Simulation summary

crystal, system, functional, remark, isotropic Se-77 hyperfine coupling of the atom with the most spin (charge state +1) [MHz]
V_O with added Se near the a-Al2O3/a-InGaZnO4 interface, "d_int = 0.2 Å (in a-InGaZnO4, from interface #1)", HSE06, one site in one model; this method missed its lab check, 635.7